Task: estimate the r2SCAN meta-GGA result for CoBaO3 in P6_3/mmc, no. 194.
Answer: mass density 6.60 g cm⁻³, signed distance to the hull of all other phases (positive above) 90 meV per atom, cohesive energy 5.01 eV atom⁻¹ and density of states at the Fermi level 0.72 per eV per atom
Experimentally, CoBaO3 (BaNiO3 type, P63/mmc) has a density of 6.1 g/cm³.